Calculated properties

r²SCAN+rVV10 gives the band of the twist of CH2 bonded to two C (mixed with the twist of CH2 bonded to C and Si; one mode per cell) at the reacting site before the step O-H* + O-Si(nPr)Cl2* → (O)2Si(nPr)Cl* + HCl (earlier: Si(nPr)Cl3 binds at O-H and loses Cl as HCl) on a-SiO2 surface at a coverage of 4.1 OH/nm² (cell covering 1.5 square nanometres) (remark: one small patch, and a learned potential made the glass) a contrib. of named motion to band of 70 %. r²SCAN+rVV10 gives the band of the rock of CH3 bonded to C (mixed with the wag of CH2 bonded to C and three Mo; C-C stretch of CH3 bonded to C; the higher in wavenumber of 2 such; one mode per cell) at the reacting site before the step Et* → CH2=CH2* + H* (earlier: Et is adsorbed alone) on bare Mo(110) (1.1 nm² cell) a contrib. of named motion to band of 52 %.